Calculated properties

Calculations on a neutral vacancy on the Ti sublattice (VTi) in Zr3TiAs4 (space group P3m1) (32-atom simulation cell, with respect to the elemental phases) with DFT-r2SCAN (remark: doubtful) yield an E_f of 2.41 eV.

With DFT-HSE06, we obtain for a neutral vacancy on the Se sublattice (VSe) (site 1 of 3) in ZnGaAlSe3Te (space group P1) (35-atom simulation cell, with respect to the elemental phases) (remark: doubtful: it includes the strain energy of another functional's geometry) an E_f of 3.02 eV.

With DFT-PBEsol, we obtain for a neutral vacancy on the Ca sublattice (VCa) (site 1 of 2) in Ca2Au2AsSb (space group P3m1) (24-atom simulation cell, with respect to the elemental phases) an E_f of 2.80 eV.

With PET-OMat-S (machine-learned potential), we obtain for a neutral Au vacancy (4-fold site) in Sr2Au3Zn4Sn (space group P-4m2) (30-atom cell, from the pure elements) an E_f of 1.23 eV.